{"formula": "O6OsRuSr", "sg": "P312", "xc": "MACE-MPA-0 (machine-learned potential)", "ΔEf [eV atom⁻¹]": -1.65}
{"formula": "CdCu2S2Se2Sn", "sg": "Fmm2", "xc": "DFT (LDA)", "ΔEf [eV atom⁻¹]": -0.42}
{"formula": "Hf3BN2", "sg": "Immm", "xc": "DFT-HSE06", "ΔEf [eV atom⁻¹]": -1.48}
{"formula": "RbKAg2Se2", "sg": "P-3m1", "xc": "DFT-r2SCAN", "ΔEf [eV atom⁻¹]": -0.82}